{"formula": "ordered Mg0.75Zn0.25S", "sg": "P-43m, No. 215", "xc": "PBEsol", "formation energy [eV per atom]": -1.25}
{"formula": "Zr2C", "sg": "R-3m", "xc": "LDA", "atomic volume [Å3/atom]": 16.3}